Calculated properties

| crystal | case | functional | remark | result |
|---|---|---|---|---|
| hydroxylated α-cristobalite SiO₂(101) (single silanols, 4.9 OH/nm²) | C atom (in C10H15Sr; bonded to 3 C and Sr; one of 5 alike) of reacted Sr(C5Me5)2 (split into C10H15Sr (on O) and C10H16 (with H from the slab, with no bond to the surface)), θ = 0.61 nm⁻² | r2SCAN on r2SCAN+rVV10 geometries | other products may be lower | Q_Bader of C (ground state) -0.11 e; Q_Bader of C (final state, incl. core-hole charge) -1.24 e; screening electrons gained by the adsorbate with the core hole (Bader count, which overstates charge transfer) 0.07; full span of initial-state C 1s XPS shifts within the set of like atoms (highest − lowest) 0.08 eV |
| bare monoclinic-phase HfO₂ (-111) substrate | Si atom (bonded to O and 3 C) of intact adsorbed SiMe3(OMe), θ = 0.76 nm⁻² | r2SCAN ΔSCF on r2SCAN+rVV10 geometries | its lab check passed, but had no case like this | BE(Si 2p3/2) relative to E_vac of the surface prior to adsorption (single-line experimental calibration) 106.81 eV |
| reaction Al(acac)(CH3)2* → Al(acac)(CH3)* + CH3* on Al/Ru-terminated RuAl(110) | acac: acetylacetonate | r2SCAN+rVV10//rev-vdW-DF2 | the same calculation in rev-vdW-DF2 missed its lab check; the slab's lower magnetic state isn't used | forward barrier E_a,fwd, referenced to the adsorbed reactant 0.06 eV; transition-state energy relative to the gas-phase reactant -2.61 eV |
| SiO2 on Si0.75Ge0.25(001) strained to Si | Si vacancy (charge 0; 2.0 Å into the Si0.75Ge0.25 from the interface; nearest its centre are Si at 0.8 Å, Si at 2.2 Å and Si at 2.3 Å) in a stack | PBEsol on HSE06 geometries | atoms' shifts narrowly missed their lab check; one small model of the interface; the alloy is an ordered stand-in; atoms move off their sites | initial-state ΔBE(Si 2p) due to the defect (single atom, higher ΔBE of 2 site types 3.9 Å from defect center) -0.06 eV; defect-induced Ge 2p core-level binding-energy shift without final-state effects, for an individual atom 4.0 Å from the defect centre -0.11 eV; defect-induced chemical shift of the silicon 2p binding energy (initial state, one atom, lower-valued of 2 environments at 4.0 Å from the defect centre) 0.05 eV; initial-state ΔBE(Si 2p) due to the defect (single atom, higher ΔBE of 2 site types 4.0 Å from defect center) 0.15 eV; defect-induced Si 2p core-level binding-energy shift without final-state effects, for an individual atom 4.3 Å from the defect centre 0.05 eV |
| gaseous Ru(CO)3(tBu-dad) | name: tricarbonyl(1,4-di-tert-butyl-1,4-diazabutadiene)ruthenium | binary-encounter-Bethe (BEB) theory on G0W0 levels//ωB97X-D3(BJ) | not checked against measurements | k_ion (Maxwellian electrons, k_BT = 2 eV) 2.3e-15 m³/s; k_ion (Maxwellian electrons, k_BT = 3 eV) 1.3e-14 m³/s; k_ion (Maxwellian electrons, k_BT = 5 eV) 6.9e-14 m³/s; k_ion (Maxwellian electrons, k_BT = 10 eV) 3.4e-13 m³/s |
| Si(110) with adsorbed H covering the rest of the surface | band of the bend of SiH bonded to three Si (4 modes per cell) beside the reacting site before the step Ge2H6(g) → GeH3* + GeH3* (at two bonded surface atoms (bare Si and bare Ge)), simulation cell of 1.3 nm² | rev-vdW-DF2 | - | harmonic vibrational frequency (intensity-weighted average) 603 cm-1 |
| amorphous mixed oxide of indium, gallium and zinc in the atomic proportions 2:1:3 | O atom (bonded to 1 In, 1 Ga and 1 Zn; 3.02 Å from the defect) at interstitial H (charge +1; as a hydroxyl; nearest metals Zn at 2.4 Å, In at 2.5 Å, Zn at 2.7 Å, In at 2.7 Å and Ga at 3.0 Å) | r2SCAN | not checked against measurements; a learned potential made the glass; includes a lasting rearrangement of the glass; without the cell's charged background, about 0.2 eV higher per unit of positive charge; with the core hole its sign may differ | initial-state O 1s core-level binding energy shift relative to the O average in the defect-free film 0.29 eV; O 1s binding energy shift without final-state effects, relative to the same atom in the absence of the defect 0.06 eV |
| N_O point defect close to the interface of amorphous Al₂O₃ on amorphous InGaZn₄O₇ | at a depth of 0.3 Å in amorphous Al₂O₃ from interface 1, with 1 Al, 1 Ga and 2 Zn nearest neighbors | HSE06 | one site in one model; includes a wider rearrangement of the stack; not converged with the cell's size; this method missed its lab check | (+4/+2) charge transition level above the VBM of amorphous InGaZn₄O₇ 1.10 eV; depth of the (+4/+2) defect level below the conduction band edge of amorphous InGaZn₄O₇ 1.38 eV; (+4/+2) charge transition level above the VBM of amorphous Al₂O₃ 0.97 eV; depth of the (+4/+2) defect level below the conduction band edge of amorphous Al₂O₃ 4.47 eV; (+2/+1) charge transition level above the VBM of amorphous InGaZn₄O₇ 1.25 eV; depth of the (+2/+1) defect level below the conduction band edge of amorphous InGaZn₄O₇ 1.22 eV |
| the reaction Al(CH3)2(Cp)* → Al(CH3)(Cp)* + CH3* on Al-terminated Ni2Al3(10-11) | - | optB88-vdW//rev-vdW-DF2 | the same calculation in rev-vdW-DF2 missed its lab check; an adsorbate's ring lies on the surface, and has nearly left its metal | forward barrier E_a,fwd, referenced to the adsorbed reactant 0.51 eV |
| amorphous mixed oxide of indium, gallium and zinc in the atomic proportions 1:1:2 | O atom (bonded to 1 In, 1 Ga and 1 Zn; 3.90 Å from the defect) at interstitial H (charge -1; as H on metal; nearest metals Zn at 1.8 Å, Zn at 1.8 Å, Zn at 2.5 Å, Zn at 2.7 Å and In at 3.0 Å) | LAK on r2SCAN geometries | such values missed their lab check; a learned potential made the glass; usually not the lowest form at this charge | C_Q (e²qQ/h) of ¹⁷O 3.54 MHz |
| gas-phase abstraction from SiH₂I₂ by atomic bromine to form SiHI₂ and HBr | - | PW6B95-D3(BJ)//ωB97X-D3(BJ) | the same calculation in ωB97M-V missed its lab check on activation energies; the saddle lies below the separated products | H(TS) − H(separated reactants) at 298 K on the doublet (S = 1/2) surface -24.0 kJ mol⁻¹ |
| reaction Pt(CH3)3(Cp)* → Pt(cyclo[CCHCHCHCH])(CH3)3* + H* on Si-terminated PtSi(011) (axes b < a < c) precovered with 17.7 Pt per nm² | A = 1.58 nm² | optB88-vdW//rev-vdW-DF2 | the same calculation in rev-vdW-DF2 missed its lab check on clean surfaces' barriers; an adsorbed state may be short-lived; the surface itself rearranges | forward barrier E_a,fwd, referenced to the adsorbed reactant 0.99 eV |
| additional F atom in a-W₃₆Si₁₄N₅₀ | no ZPVE, mean of per-cell values | r2SCAN | not checked against measurements; a cell of the glass isn't fully settled; the settled glass's own saddles weren't calculated, which makes the barrier unsure; an unconverged hop may be higher; for H in metallic glasses such barriers are mostly above the measured ones; a learned potential made the glass | activation energy for permeation per atom relative to F₂ gas -0.61 eV |
| t-phase ZrO₂ (space group P42/nmc) with 3.12 cation% Sr and 6.25 cation% Ta | zero pressure, one Zr₂₉Ta₂SrO₆₄ SQS | r2SCAN+rVV10 | this method missed its lab check | energy relative to the polar o-phase (Pca2_1) 21.2 meV per formula unit |
| α-In₂Se₃-type Ga₂Se₂Te monolayer ordered Se-Ga-Se-Ga-Te upward | uniform switching at fixed lattice from fourfold-below, sixfold-above, s = path length summed over all atoms, polar form having its fourfold metal below | r2SCAN+rVV10 | not checked against measurements | electrostatic potential step ΔV at path length s = 2.52 Å (upper minus lower vacuum) 0.34 V; electrostatic potential step ΔV at path length s = 2.83 Å (upper minus lower vacuum) 0.55 V; electrostatic potential step ΔV at path length s = 3.24 Å (upper minus lower vacuum) 0.80 V; electrostatic potential step ΔV at path length s = 3.64 Å (upper minus lower vacuum) 1.04 V; electrostatic potential step ΔV at path length s = 4 Å (upper minus lower vacuum) 1.27 V; electrostatic potential step ΔV at path length s = 4.35 Å (upper minus lower vacuum) 1.43 V |
| bilayer of ZrSSe (Se-Zr-S from the bottom) on ZrSSe (S-Zr-Se from the bottom) sliding from AbC AcB to AbC BaC stacking | site letters run upward through the stack, cations lowercase and anions uppercase | r2SCAN+rVV10 | not checked against measurements | areal sliding energy barrier 1.097 meV/Å²; max. interlayer shear stress 256 MPa; second-order 2D elastic constant C11 of a single sheet 77.6 N/m; second-order 2D elastic constant C12 of a single sheet 15.5 N/m |
| SiF₂CH₃ adsorbate on the Si-terminated (021) surface of ZrSi₂ (axis setting c < a < b) | - | rev-vdW-DF2 | - | minimum Si(ads)-Si(surf) bond distance 2.33 angstrom; smallest bond length between Si of the adsorbate and Zr of the surface 3.37 angstrom; smallest bond length between F of the adsorbate and Zr of the surface 2.50 angstrom; C–H bond distance in the adsorbate 1.10 angstrom; C–Si bond distance in the adsorbate 1.85 angstrom; length of the longest Si-F bond within the adsorbed species 1.66 angstrom |
| O diffusion along the Σ7 (321)[-111] symmetric tilt grain boundary in fcc Cu | - | r2SCAN | this method missed its lab check | relative energy of substitutional O, referenced to the most stable O state there 0.12 eV; energy of O in the interstitial position above its ground-state configuration there 0.00 eV |
| AlN (aluminum nitride) | Ga–N defect pair (Ga_Al–Nᵢ), charge +1, spin 1, about Cs symmetry, nucleus: Al with 4 N at 1.84 to 1.88 Å, 2.62 Å from the atom with the most spin, mean of 2 alike | PBEsol on HSE06 geometries | the isotropic part lacks core polarization | isotropic ²⁷Al HFCC 25.7 MHz; ²⁷Al anisotropic hyperfine constant b (A∥ = a + 2b) 4.62 MHz |
| zero-bias MIM junction of FE Hf₀.₅Zr₀.₅O₂(111) (Pca2_1) with Ru(0001) on both sides | 6 cation planes thick, ordered alloy, hcp Ru strained to fit the film, abrupt single-domain model, polarization counted from cubic fluorite, with Hf in place of all the outermost cations at its top interface | LDA on r2SCAN+rVV10 geometries | not checked against measurements | difference in electron barrier height averaged over both contacts (upward minus downward polarisation) -0.02 eV; [E(P↑) − E(P↓)]/A -0.01 J/m^2 |
| dissociation of adsorbed HCOO into adsorbed CO₂ and H on Rh(100) | - | optB88-vdW//rev-vdW-DF2 | the same calculation in rev-vdW-DF2 missed its lab check | forward barrier E_a,fwd, referenced to the adsorbed reactant 0.71 eV |
| Ti(CH3)2Cp2 adsorbed on Si-terminated C54-TiSi2(111) precovered with 2.8 (Cp) per nm² | 1.82 nm² cell | RPBE//rev-vdW-DF2 | the same calculation in rev-vdW-DF2 missed its lab check on clean surfaces | adsorption energy, with more negative values meaning stronger binding 0.84 eV; ΔΔE_ads vs. clean surface (positive = weaker binding) 0.48 eV |
| one O atom on free-standing graphene with a six-atom hole (one ring) whose 6 rim atoms each carry one F | where it lands | r2SCAN+rVV10 | - | perpendicular distance to the sheet mid-plane 1.30 angstrom; AIM atomic charge q(O) -0.86 e; O magnetic moment integrated in the PAW sphere 0.00 μ_B; shortest distance between the guest O and the C atoms of the sheet 1.40 angstrom; largest shift in position of a sheet atom 0.56 angstrom; total spin magnetic moment 0.00 μ_B |
| a-Ga-Zn-O (cation ratio Ga:Zn = 5:1) | O atom (bonded to 2 Ga at 1.77 to 1.80 Å), melt-quench model no. 7, without defects | r2SCAN | such values missed their lab check; a learned potential made the glass | C_Q (e²qQ/h) of ¹⁷O -4.80 MHz; EFG asymmetry parameter η 0.75 |
| BAs (F-43m) with Si on 3.12% of the B sites (1.1×10²¹ cm⁻³) | periodic array of neutral dopants, at the undoped r2SCAN lattice, no spin-orbit coupling | HSE06 on r2SCAN geometries | this method missed its lab check | optical effective mass m*_opt from rigidly filling the undoped host's conduction band with as many electrons 0.368 m_0; unscreened intraband plasma energy ħω_p of the dopant-free host with the Fermi level rigidly shifted to the same electron density 2.07 eV |
| bare GaN(10-10) | ordered monolayer of the carboxylic acid C12H24O3 (R-COOH → RCOO* + H*, R = 11-hydroxyundecyl, H* on a surface anion) | rev-vdW-DF2 | not checked against measurements; a small difference, which magnifies errors | incremental reaction energy per added molecule (2.43 → 3.04 nm⁻², negative if exothermic) -4.6 eV; incremental reaction energy per added molecule (3.04 → 4.06 nm⁻², negative if exothermic) -3.0 eV |
| InP (indium(III) phosphide) | Be–Sn defect pair (Be_In–Sn_In), charge 0, atom: Sn with 4 P at 2.53 to 2.55 Å, part of the defect | r2SCAN ΔSCF | such values missed their lab check, which had only other elements; one k-point can split like atoms by about 0.3 eV | Sn 3d binding energy minus that of tin substituting for indium in charge state +1 -0.28 eV; initial-state contribution to the Sn 3d core-level shift relative to substitutional Sn on the In site in charge state +1 -0.28 eV; final-state component of the Sn 3d CLS (vs. Sn_In with q = +1) 0.00 eV |
| non-crystalline ZrO₂ layer over a non-crystalline SiO₂ underlayer | Zr atom (bonded to 5 O at 1.93 to 2.17 Å; 2.0 Å from the defect's centre; 1.4 Å into the amorphous ZrO2 from the interface) at an O vacancy (charge +2; 0.3 Å into the amorphous ZrO2 from the interface) in a stack | r2SCAN ΔSCF on HSE06 geometries | atoms' shifts narrowly missed their lab check; one small model of the interface; includes a wider rearrangement of the stack; atoms move off their sites | Zr 3d chemical shift from the average binding energy in the bulk-like region of the amorphous ZrO₂ in the absence of the defect 0.79 eV |
| the second transition state in the aqueous cleavage of the Ga-O bond of Ga(OH)2(H2O)-OIn(OH)2(H2O) (a cluster model of an oxide of In, Ga, Zn or Sn, such as IGZO or ITO) by H3PO4 | 3 further explicit waters, etchant at 1 mol/L, a path on which the metal first binds the new group; at this point: Ga-O breaks | ωB97M-V/SMD//B3LYP-D4 | - | Wiberg bond order between the central Ga and the leaving O 0.09 |
| adsorbed ZrCl₄ on clean TiC(100) | molecularly adsorbed at 0.82 per nm² | vdW-DF2 | - | shortest Zr_ads–C_surf bond distance 2.14 angstrom |
| a-Ga-Zn-O (cation ratio Ga:Zn = 2:1) | O atom (bonded to 2 Ga and 1 Zn; 2.62 Å from the defect) at an O vacancy holding one H (charge +1; as H on metal; the missing O was bonded to 2 Ga and 1 Zn; nearest metals Ga at 2.1 Å, Zn at 2.4 Å, Ga at 2.5 Å, Ga at 2.6 Å and Zn at 3.2 Å) | r2SCAN | not checked against measurements; a learned potential made the glass; without the cell's charged background, about 0.2 eV higher per unit of positive charge; with the core hole its sign may differ | initial-state O 1s core-level binding energy shift relative to the O average in the defect-free film 0.11 eV; O 1s binding energy shift without final-state effects, relative to the same atom in the absence of the defect 0.14 eV |
| second intermediate in the aqueous cleavage of the In-O bond of InF₂(H₂O)-OIn(OH)₂(H₂O) (a cluster model of In₂O₃) by H₂O₂ (keeping its O-O bond) | 3 further explicit waters, etchant at 1 mol/L, a path on which the metal first binds the new group; at this point: with the bond whole and a new group other than water on the metal | ωB97M-V/SMD//B3LYP-D4 | - | Wiberg bond order between the central In and the leaving O 0.37; IAO net charge q(In) of the central atom 1.60 e; q_IAO(leaving O) -0.90 e |